Ru(0001) (clean surface), reaction Hthd → C11H19O2* + H* (by C-H scission; Hthd = 2,2,6,6-tetramethyl-3,5-heptanedione (enol)), 1.57 nm² periodic slab, gas held at 10 Pa | transition-state theory on r2SCAN+rVV10 (remark: this method missed its lab check on sticking probabilities) | Arrhenius activation energy of the reaction from the adsorbed state at 250 °C 0.39 eV | log10 of the pre-exponential factor for the reaction from the adsorbed state in s⁻¹ at 250 °C 13.1 | common logarithm of the forward reaction rate coefficient (per second, from the adsorbed state) at 250 °C 9.4 | log10 of the back-reaction rate constant in s⁻¹ at 250 °C 7.2 | log10 of the reaction probability per surface collision at 250 °C 0.0
amorphous SiO2 with 4.1 OH/nm², reaction O-H* + AlMe3 → O-AlMe2* + CH4 (AlMe3 = trimethylaluminium) at a full inhibitor layer of (dimethylamino)trimethylsilane (bound by SiMe3(NMe2) + H* → SiC3H9* + C2H7N; 2.8 per nm²), less one molecule per cell,, 1.45 nm² periodic slab, gas held at 10 Pa | transition-state theory on HSE06-D3(BJ)//r2SCAN+rVV10 (remark: not checked against measurements; one patch of a glass that a learned potential made; the slab has a lower form; with estimated vibrations) | Arrhenius activation energy of the reaction from the adsorbed state at 250 °C 0.71 eV | common logarithm of the forward reaction rate coefficient (per second, from the adsorbed state) at 250 °C 6.2 | log10 of the back-reaction rate constant in s⁻¹ at 250 °C -11.9 | kB T² d ln k_des/dT for the gaseous product at 250 °C 0.11 eV | log10 k in s⁻¹ for the product desorption step at 250 °C 11.8 | log10 of the reaction probability per surface collision at 250 °C -4.3
NH2/NH-terminated amorphous Si3N4 (4.3 NH2/nm², 4.3 NH/nm²), reaction NH2* + OctPO3H2 → C8H18O3P* + NH3 (OctPO3H2 = octylphosphonic acid), 2.33 nm² periodic slab, gas held at 10 Pa | transition-state theory on optB88-vdW//r2SCAN+rVV10 (remark: r2SCAN+rVV10 missed its lab check on sticking probabilities; its edge-sharing tetrahedra may be unusually reactive; one patch of a glass that a learned potential made; the slab has a lower form; with estimated vibrations) | Arrhenius activation energy of the reaction from the adsorbed state at 250 °C 0.69 eV | common logarithm of the forward reaction rate coefficient (per second, from the adsorbed state) at 250 °C 7.2 | log10 of the reaction probability per surface collision at 250 °C 0.0
Cu(100), with half a layer of Cl in fourfold hollows (c(2×2)), reaction Cl* + H2 → H* + HCl, 1.01 nm² periodic slab, gas held at 10 Pa | transition-state theory on r2SCAN+rVV10 (remark: this method missed its lab check on barriers) | Arrhenius activation energy of the reaction from the adsorbed state at 250 °C 1.28 eV | log10 of the pre-exponential factor for the reaction from the adsorbed state in s⁻¹ at 250 °C 9.0 | common logarithm of the forward reaction rate coefficient (per second, from the adsorbed state) at 250 °C -3.3 | log10 of the back-reaction rate constant in s⁻¹ at 250 °C 5.9 | log10 of the reaction probability per surface collision at 250 °C -15.3
W(110) (clean surface), reaction HfI4 → HfI3* + I* at a full inhibitor layer of pyridine (bound by pyridine → C5H4N* + ½ H2; 4.7 per nm²), less one molecule per cell,, 1.48 nm² periodic slab, gas held at 10 Pa | transition-state theory on r2SCAN+rVV10 (remark: not checked against measurements; from a constrained structure, not a true saddle; the inhibitors move aside, over an unknown barrier; the rate leaves out the wait in a deeper state, so may be far too fast; the top may be a constrained point on the way into the layer; with estimated vibrations) | Arrhenius activation energy of the reaction from the adsorbed state at 250 °C 0.26 eV | log10 of the pre-exponential factor for the reaction from the adsorbed state in s⁻¹ at 250 °C 12.2 | common logarithm of the forward reaction rate coefficient (per second, from the adsorbed state) at 250 °C 9.8 | log10 of the back-reaction rate constant in s⁻¹ at 250 °C -8.3 | log10 of the reaction probability per surface collision at 250 °C 0.0
amorphous Al2O3 with 7.2 OH/nm², reaction PH3 → PH2* + H* (with the H going to the surface's O), 1.11 nm² periodic slab, gas held at 10 Pa | transition-state theory on ωB97M-V//r2SCAN+rVV10 (remark: r2SCAN+rVV10 missed its lab check on sticking probabilities; includes a surface proton's move; one patch of a glass that a learned potential made; other bonds change too; the slab has a lower form) | Arrhenius activation energy of the reaction from the adsorbed state at 250 °C 1.42 eV | common logarithm of the forward reaction rate coefficient (per second, from the adsorbed state) at 250 °C -1.4 | base-10 logarithm of the per-site forward rate in s⁻¹ at 250 °C, assuming no reverse reaction -8.1
bare TiN(100) slab, reaction Mo(cht)(CO)3 → C10H7MoO3* + H* (by C-H scission, on the surface's metal atoms; Mo(cht)(CO)3 = tricarbonyl(cycloheptatriene)molybdenum) at a full inhibitor layer of acetic acid (bound by AcOH → C2H3O2* + ½ H2; 5.6 per nm²), less one molecule per cell,, 1.78 nm² periodic slab, gas held at 10 Pa | transition-state theory on r2SCAN+rVV10 (remark: not checked against measurements; with estimated vibrations) | Arrhenius activation energy of the reaction from the adsorbed state at 250 °C 2.32 eV | log10 of the pre-exponential factor for the reaction from the adsorbed state in s⁻¹ at 250 °C 13.1 | common logarithm of the forward reaction rate coefficient (per second, from the adsorbed state) at 250 °C -9.2 | log10 of the back-reaction rate constant in s⁻¹ at 250 °C 11.5 | log10 of the reaction probability per surface collision at 250 °C -18.1